formula, symmetry, case, theory, remark, result, experimental value
silver bismuth sulfide (AgBiS2), "R-3m, No. 166", lattice parameters set to KBiS2 values, HSE06@PBE, -, theoretical band-gap energy 1.6 eV, unstrained AgBiS2 (phase not stated): band gap 0.9 eV (reflectivity)
Au2CuIn, P3m1, -, PET-OMAD-S (machine-learned potential), -, "C44 33.67 GPa; Poisson's ratio (Hill) 0.412; polycrystalline P-wave velocity 3.251 km/s; speed of sound (shear waves, polycrystal) 1.256 km/s; Debye temperature (elastic) 165.1 K", -
Li3In2, "R-3m, No. 166", -, PBEsol, -, c-axis resistivity–mean free path product 22.80 10⁻¹⁶ Ω m², -
CaCd2P2, "P-3m1, No. 164", -, PBEsol, -, frequency of the lowest Γ-point optical mode (negative values denote imaginary frequencies) 76.34 1/cm; direction-averaged lattice contribution to the thermal conductivity at 300 K 3.492 W/(m K); lattice contribution to the thermal conductivity normal to the c axis at 300 K 3.732 W/(m K); lattice contribution to the c-axis thermal conductivity at 300 K 3.012 W/(m K); average κL at 300 K (isotopically pure) 3.540 W/(m K), -
CuPt, P-6m2, -, BLYP, -, c-axis resistivity–mean free path product 15.20 10⁻¹⁶ Ω m², -
AgCuSn, F-43m, -, PET-OMat-S (machine-learned potential), -, GH 19.96 GPa; polycrystalline Young's modulus (Hill) 55.18 GPa; C11 102.3 GPa; C12 65.66 GPa; C44 21.13 GPa; Poisson's ratio (Hill) 0.382, -
Hf2TiN3, "P-3m1, No. 164", -, r2SCAN, -, c-axis resistivity–mean free path product 9.350 10⁻¹⁶ Ω m², -
HfTaC, "R3m, No. 160", -, PET-OMAD-S (machine-learned potential), without LO-TO splitting, highest Γ-point phonon frequency 630 1/cm, -
ordered In0.5Ga0.5P, "R-3m, No. 166", -, PBE, -, average DOS within approximately ±0.2 eV of the Fermi level 0.576 states/eV per atom; Fermi velocity averaged over the Fermi surface 6.749 10⁵ m/s, -
IrAl2, "P4/mmm, No. 123", -, r2SCAN, -, intrinsic resistivity at 300 K 8 μΩ cm, -
cubic calcium fluoride, -, -, PET-OMat-S (machine-learned potential), -, direction-averaged lattice contribution to the thermal conductivity at 300 K 6.832 W/(m K); average κL at 300 K (isotopically pure) 6.857 W/(m K), "thermal conductivity 9.7 W/(m K) (fluorite, 300 K)"
rock-salt CaSe, Fm-3m, -, PBEsol, -, theoretical band-gap energy 1.9 eV, "band gap 3.85 eV (NaCl type, single crystal, 2 K, indirect, X conduction band to Γ valence band)"